Calculated properties

[r2SCAN+rVV10] CuTeSeCl in P2₁/c: rms displacement of Se along the a axis at 298 K = 0.113 Å, √⟨u_b²⟩ of Se at 298 K = 0.134 Å, rms vibrational amplitude of selenium in the c direction at 298 K = 0.128 Å, rms displacement of Cl along the a axis at 298 K = 0.131 Å, √⟨u_b²⟩ of Cl at 298 K = 0.148 Å, rms vibrational amplitude of chlorine in the c direction at 298 K = 0.133 Å